First-principles data

Compound & Space group & System & Method & Calculated band gap [eV] \\
\hline
triclinic KSbSe$_2$ & P$\bar{1}$ & geometry optimized at the r²SCAN+rVV10 level & G0W0 from HSE06 & 2.65 \\